Q: What does r2SCAN give for Y3Si5 (space group P-62m)?
A: The average interband ε_2 from 800 to 2500 nm is 31.0, the mean absorption cross section per unit volume of a small sphere in water at wavelengths from 700 to 1350 nm is 4.8 μm² per μm³ and the mean absorption cross section per unit volume of a small sphere in water at wavelengths from 400 to 700 nm is 12.2 μm² per μm³.

Task: estimate the r2SCAN result for MgZrNi4 (space group F-43m).
Answer: average interband ε_2 from 800 to 2500 nm 61.2, mean absorption cross section per unit volume of a small sphere in water at wavelengths from 700 to 1350 nm 3.9 μm² per μm³ and mean absorption cross section per unit volume of a small sphere in water at wavelengths from 400 to 700 nm 15.7 μm² per μm³

Q: What does r2SCAN give for CdPb (space group #109)?
A: The average interband ε_2 from 800 to 2500 nm is 57.4, the mean absorption cross section per unit volume of a small sphere in water at wavelengths from 700 to 1350 nm is 2.5 μm² per μm³ and the mean absorption cross section per unit volume of a small sphere in water at wavelengths from 400 to 700 nm is 10.1 μm² per μm³.

Task: estimate the r2SCAN+rVV10 result for Bi7Te (space group #166).
Answer: average interband ε_2 from 800 to 2500 nm 48.2, mean absorption cross section per unit volume of a small sphere in water at wavelengths from 700 to 1350 nm 1.7 μm² per μm³ and mean absorption cross section per unit volume of a small sphere in water at wavelengths from 400 to 700 nm 7.4 μm² per μm³

Task: estimate the r2SCAN+rVV10 result for Bi8Se (space group P-3m1).
Answer: average interband ε_2 from 800 to 2500 nm 46.5, mean absorption cross section per unit volume of a small sphere in water at wavelengths from 700 to 1350 nm 1.7 μm² per μm³ and mean absorption cross section per unit volume of a small sphere in water at wavelengths from 400 to 700 nm 5.6 μm² per μm³

Task: estimate the r2SCAN result for HfSc2Se4 (space group #65).
Answer: average interband ε_2 from 800 to 2500 nm 4.8, mean absorption cross section per unit volume of a small sphere in water at wavelengths from 700 to 1350 nm 22.5 μm² per μm³ and mean absorption cross section per unit volume of a small sphere in water at wavelengths from 400 to 700 nm 10.4 μm² per μm³

Task: estimate the r2SCAN result for CO3Sc4 (space group #166).
Answer: average interband ε_2 from 800 to 2500 nm 13.5, mean absorption cross section per unit volume of a small sphere in water at wavelengths from 700 to 1350 nm 12.8 μm² per μm³ and mean absorption cross section per unit volume of a small sphere in water at wavelengths from 400 to 700 nm 36.9 μm² per μm³

Q: What does r2SCAN give for HfMgNi4 (space group #216)?
A: The average interband ε_2 from 800 to 2500 nm is 55.2, the mean absorption cross section per unit volume of a small sphere in water at wavelengths from 700 to 1350 nm is 4.0 μm² per μm³ and the mean absorption cross section per unit volume of a small sphere in water at wavelengths from 400 to 700 nm is 16.8 μm² per μm³.